{"compound": "OH/H co-terminated Si(100)-(2×1), one of each per dimer, OH aligned on one side of the row", "system": "recoil ejection of Si from the surface, one trajectory following a 14.11 eV push of Si directly away from the surface along its normal, 4 Si-Si bonds holding it, 3.26 Å beneath the uppermost atom, 1.18 nm² cell at 0 K", "method": "r2SCAN molecular dynamics", "upward displacement of the Si atom at 53.76 fs [Å]": 3.52, "upward displacement of the Si atom at 65.36 fs [Å]": 4.04, "upward displacement of the Si atom at 77.36 fs [Å]": 4.52, "upward displacement of the Si atom at 90.86 fs [Å]": 5.02, "upward displacement of the Si atom at 105.86 fs [Å]": 5.53, "upward displacement of the Si atom at 120.86 fs [Å]": 6.02}
{"compound": "B2 Ta1", "space_group": "P6/mmm", "system": "diffusion of interstitial oxygen, along [001], the slowest diffusion direction", "method": "RPBE + harmonic transition-state theory on rescaled r2SCAN geometries and vibrations", "remark": "not checked against measurements; the real crystal is probably full of vacancies, unlike this ideal one; a lower path may have been missed; most of the impurity would be trapped at vacancies, so a measured diffusivity would be lower", "base-10 logarithm of the diffusivity D (m²/s) at 100 °C": -22.7, "base-10 logarithm of the diffusivity D (m²/s) at 400 °C": -15.3, "base-10 logarithm of the diffusivity D (m²/s) at 800 °C": -11.9, "Arrhenius activation energy E_a of diffusion at 400 °C [eV]": 1.23, "base-10 logarithm of the Arrhenius prefactor for diffusion in m²/s at 400 °C": -6.1}
{"compound": "one N2 molecule on free-standing graphene with a six-atom pore (one ring)", "system": "chemisorbed", "method": "rev-vdW-DF2 on r2SCAN+rVV10 geometries", "remark": "one such state, which may not be the lowest", "largest antiparallel local magnetic moment (magnitude, within the PAW sphere) [μ_B]": 0.52, "largest local magnetic moment (magnitude, within the PAW sphere) [μ_B]": 0.52}
{"compound": "the reaction Ni(CH2CHCH2)2* → Ni(CH2CHCH2)* + CH2CHCH2* on Al-terminated NiAl(100)", "method": "RPBE//rev-vdW-DF2", "remark": "this method puts whole depositions too far uphill", "reaction energy E_rxn, non-interacting separate adsorbates [eV]": -1.30}
{"compound": "N1 Zr1", "space_group": "Fm-3m", "system": "cleavage on the (210) plane, interlayer spacing 1.03 Å at the cut, mixed Zr/N termination on both faces", "method": "r2SCAN", "remark": "not checked against measurements; r2SCAN probably overstates the clean faces' magnetism", "relaxed cleavage energy (sum over both faces, 1×1 cell) [J m-2]": 4.55, "ideal work of separation W_sep to create two unrelaxed surfaces [J m-2]": 5.19, "maximum traction under rigid separation [GPa]": 36.3, "opening displacement at peak traction [Å]": 0.53, "unrelaxed work of separation per bond broken [eV]": 1.27}
{"compound": "a-In-Zn-O (cation ratio In:Zn = 1:5)", "system": "O atom (bonded to 4 Zn; 2.96 Å from the defect) at interstitial H (charge -1; as H on metal; nearest metals Zn at 1.7 Å, Zn at 1.7 Å, Zn at 1.7 Å, Zn at 3.3 Å and Zn at 3.4 Å)", "method": "r2SCAN", "remark": "not checked against measurements; a learned potential made the glass; usually not the lowest form at this charge; without the cell's charged background, about 0.2 eV higher per unit of positive charge; with the core hole its sign may differ", "O 1s BE shift (initial state only) vs. mean O BE of the defect-free film [eV]": 0.62, "initial-state contribution to the O 1s binding energy shift, referenced to the same atom with no defect present [eV]": 0.18}
{"compound": "amorphous Ta2O5 surface with OH at an areal density of 4.7 nm⁻²", "system": "N atom (in C8H19N2Ta; bonded to C and Ta) of the adsorbed product of the step O-H* + O-Ta(NtBu)(NEt2)2* → (O)2Ta(NtBu)(NEt2)* + HNEt2 (earlier: Ta(NtBu)(NEt2)3 binds at O-H and loses NEt2 as HNEt2), 0.79 nm⁻² coverage", "method": "r2SCAN ΔSCF on r2SCAN+rVV10 geometries", "remark": "its lab check passed, but had no case like this; one small patch, and a learned potential made the glass; the surface is metastable, as it has a lower form; the product may have lower forms", "N 1s binding energy (referenced to the vacuum level of the adsorbate-free surface, calibrated to one measured line) [eV]": 401.01}
{"compound": "a free-standing (011) film of 6 cation layers cut from polar orthorhombic (Pca21) ZrO2", "system": "polar axis c, with 3 H2O taken up on each face and 1 × (H⁺ taken off on the positive face and H⁺ added on the negative face) per 38 Å² cell", "method": "LDA on r2SCAN+rVV10 geometries", "remark": "not checked against measurements; the bare film is only metastable", "H2O adsorption energy per cell relative to the bare film (negative = favorable) [eV]": -11.377}
{"compound": "reactant complex of the gas-phase ligand exchange Cu(iPr-amd) + SiH2I2 → CuI + SiH2IN(C(CH3)(NCH(CH3)2))(CH(CH3)2)", "system": "singlet; iPr-amd: N,N'-diisopropylacetamidinate", "method": "ωB97M-V//ωB97X-D3(BJ)", "remark": "not checked against measurements", "ΔH(298 K) relative to separated reactants [kJ/mol]": -93.6}
{"compound": "polar orthorhombic (Pca21) ZrO2 with Y on 6.25% of the cation sites and W on 3.12% of the cation sites", "system": "stress-free, one quasi-random Zr29Y2WO64 cell", "method": "HSE06", "remark": "not checked against measurements", "⟨ε_∞⟩": 4.68}
{"compound": "pristine copper (111) substrate", "system": "Br atom (in BrGa; bonded to Ga) of reacted GaBr3 (split into BrGa (on Cu) and 2 × Br (on Cu)), 1.14 nm⁻² coverage", "method": "r2SCAN on r2SCAN+rVV10 geometries", "remark": "other products may be lower; a charge-transfer final state, so the main line may lie higher", "net Bader charge of the core-ionized bromine atom, core-hole charge included [e]": 0.08, "increase in the adsorbate's Bader electron population with the core hole (an overestimate of the charge transfer)": 0.84}
{"compound": "low-cristobalite SiO2(101) (single-silanol coverage: 4.9 nm⁻²)", "system": "band of the antisymmetric C-H stretch of CH2 bonded to two C (one mode per cell) at the reacting site after the step Ru(chd)(CO)3 → Ru(chd)(CO)2* + CO (chd = 1,3-cyclohexadiene), cell covering 1.6 square nanometres", "method": "PBEsol", "remark": "such values missed their lab check in r2SCAN+rVV10; the product may have lower forms", "harmonic frequency ω [cm^-1]": 3001}
{"compound": "HfZrO4", "space_group": "Pc", "system": "Al on Zr's site next to W on Hf's site, polar orthorhombic phase, Hf and Zr in alternate (001) planes, charge 0, spin 1/2, about C1 symmetry, nucleus: W with 7 O at 1.91 to 2.25 Å, part of the defect and with the most spin", "method": "r2SCAN on HSE06 geometries", "remark": "transition-metal guests' couplings missed their lab check; the orbital term is left out, and may be large; the isotropic part lacks core polarization; in a test radical the isotropic part was over 25% off the all-electron value", "b(¹⁸³W) (hyperfine tensor with A∥ = a + 2b) [MHz]": -30.3}
{"compound": "shorted metal-ferroelectric-metal structure of Pca2_1 Hf0.5Zr0.5O2(001) with W(110) as top and bottom electrodes", "system": "8 cation layers thick, ordered cation sublattice, bcc W matched to the film's in-plane cell, single-domain model with abrupt interfaces, polarization taken relative to cubic fluorite, Mo-substituted first electrode plane at the top interface", "method": "TASK on r2SCAN+rVV10 geometries", "remark": "not checked against measurements", "interface-averaged electron Schottky barrier in the up-polarized state minus that in the down-polarized state [eV]": -0.30}
{"compound": "c-BN", "system": "Si_{i}, +2 charge state, excluding phonon scattering by free carriers", "method": "PBEsol (partly with r2SCAN force constants) + T-matrix and Boltzmann transport", "remark": "the same calculation in r2SCAN missed its lab check on dopants that give free carriers; the defect's scattering is probably a little low; from a small supercell, whose images affect the defect strongly", "threshold defect concentration (10% decrease in lattice thermal conductivity κ_lat, 300 K) [cm^-3]": 1.6e+18, "threshold defect concentration (50% decrease in lattice thermal conductivity κ_lat, 300 K) [cm^-3]": 2.4e+19}
{"compound": "w-Al0.67Sc0.33N(0001) capacitor (Al(111) electrodes, shorted, V = 0)", "system": "8 cation planes thick, ordered alloy with zigzag chains of the rarer cation, fcc Al strained to fit the film, abrupt single-domain model, polarized from bottom to top, with one N vacancy in the layer of cation plane 7 from the bottom, one per 55 Å², neutral cell", "method": "r2SCAN+rVV10", "remark": "not checked against measurements; an electrode reconstructed", "uncorrected energy cost of creating a vacancy, taking N2 at 0 K as the reference state [eV]": 4.71, "defect-induced change in total Bader electron population of the bottom electrode's host atoms": 0.13, "electron donation from the defect to the top electrode (TE) atoms by Bader partitioning": 0.15}
{"compound": "Si–H bond cleavage in SiH3-H via acid hydrolysis with H3O⁺ in water", "system": "1 M etchant, +3 explicit H2O, direct reaction, no adduct formed", "method": "r2SCAN-D4/SMD//B3LYP-D4", "remark": "this method missed its lab check; probably too high, as the hydronium must stay beside the bond", "Gibbs free energy of the reactant complex relative to the separated reactants at 25 °C [kJ/mol]": 30.4, "Gibbs energy of the activated complex minus that of the isolated reactants at 25 °C (Si–O formation and Si–H rupture with 3-fold hydrogen transfer) [kJ/mol]": 116.9, "G_rel of the product complex (25 °C, reference: infinitely separated reactants) [kJ/mol]": -20.8}
{"compound": "[Ca(C6H4O2)(OH)(H2O)5]⁻(aq)", "system": "distorted dodecahedral, singlet, ligand bound by 2 phenolic O; ligand, in any protonation state: catecholate", "method": "ωB97M-V/SMD//B3LYP-D4 with no outer waters", "IAO net charge q(Ca) [e]": 1.77, "intrinsic atomic orbital charge on the catecholate ligand [e]": -1.70, "mean IAO charge of the aqua ligands [e]": -0.07, "sum of IAO atomic charges over the OH ligand [e]": -0.72, "q_IAO(most positive H) [e]": 0.417}
{"compound": "single adsorbed iridium atom on (111)-oriented aluminum strained 3% in biaxial tension", "method": "RPBE", "remark": "not checked against measurements; the adatom is metastable, as it's lower once it enters or rearranges the surface; it's partly embedded in the top layer", "E_d (hopping, easiest direction) [eV]": 0.561, "adatom–surface atom exchange barrier, E_ex [eV]": 0.011}
{"compound": "bare RuAl(110) surface", "system": "C atom (bonded to 3 H and N; one of 4 alike) of intact adsorbed SiMe2(NMe2)2, 1.00 nm⁻² coverage", "method": "r2SCAN ΔSCF on r2SCAN+rVV10 geometries", "remark": "not checked against measurements; the hole is probably overscreened in this small cell", "work-function-corrected C 1s BE shift (adsorbate-free surface Φ added) relative to C bonded to 3 H and N in gas-phase Me2Si(NMe2)2 [eV]": -0.38}
{"compound": "Si monovacancy near the interface between SiO2 and Si(111)", "system": "4.7 Å into Si from interface 2, 4-fold Si-coordinated site", "method": "HSE06", "remark": "one site in one model; this method missed its lab check", "effective correlation energy U for defect charge q = 0 [eV]": 0.95, "effective correlation energy U for defect charge q = -1 [eV]": 0.48}
{"compound": "amorphous In-Ga oxide (In:Ga = 3:1)", "system": "Ga atom (bonded to 4 O at 1.81 to 1.88 Å), defect-free, quenched sample 5", "method": "r2SCAN with semicore states", "remark": "such values missed their lab check; a learned potential made the glass", "gallium-71 quadrupolar coupling C_Q [MHz]": 15.3}
{"compound": "alpha-Al2O3", "space_group": "R-3c", "system": "La_{Al}–O_{i} pair, charge -1, spin 1/2, about C1 symmetry, nucleus: O with 2 Al at 1.85 Å, 1 O at 1.87 Å and 1 La at 2.44 Å, part of the defect and with the most spin", "method": "HSE06", "remark": "this charge is never the stable one", "smallest-magnitude principal value of the ¹⁷O hyperfine tensor [MHz]": 21.5, "¹⁷O principal hyperfine coupling constant (middle by magnitude) [MHz]": 22.4, "¹⁷O HFC principal value A_ii (greatest in magnitude) [MHz]": -244, "A_iso^core(¹⁷O) [MHz]": 75.5}
{"compound": "beta-Si3N4", "space_group": "P6_3/m", "system": "O_{i}–O_{i} pair, total spin moment of 0 μB in the -2 charge state and 1 μB in the -3 charge state, with a metastable structure in the -2 charge state", "method": "HSE06", "remark": "a lower electronic state was found; one charge is never the lowest (negative U); the pair isn't bound at some charges; such values missed their lab check", "lattice relaxation energy in charge state -2, starting from the relaxed structure of charge state -3 [eV]": 2.43, "Huang–Rhys factor in charge state -2, starting from the geometry of charge state -3": 38, "effective phonon energy ħΩ in charge state -2, along the -2/-3 configuration coordinate [meV]": 61, "effective phonon energy ħΩ in charge state -3, along the -2/-3 configuration coordinate [meV]": 40}